First-principles data

## zinc-blende SiGe (F-43m), Pd on Si's site, an ordered alloy, charge -2, atom: Ge with 3 Si at 2.35 to 2.40 Å and 1 Pd at 2.39 Å, 2.4 Å from the defect
HSE06 ΔSCF on r2SCAN geometries results
remark: such values missed their lab check; the ground state's spin is unsure; one k-point can split like atoms by about 0.3 eV
Ge 2p core-level shift (CLS) referenced to the ideal bulk crystal: -1.28 eV

## 3C-SiC, titanium dopant on a carbon site, charge +1, 1 unpaired electron, Ti relaxed off the site, like an interstitial beside a vacancy, no free-carrier scattering, 1e20 defects/cm³
HSE06 (partly with r2SCAN force constants) + T-matrix and Boltzmann transport results
remark: the same calculation in r2SCAN missed its lab check on dopants that give free carriers; the defect's scattering is probably a little low; leaves out scattering by the defect's spin or reorientation; may not be converged in the phonon mesh; from a small supercell, whose images affect the defect strongly
lattice thermal conductivity suppression (1 − κ_L/κ_L,0) at 300 K: 65 %
excess thermal resistivity at 300 K: 3.4 m K/kW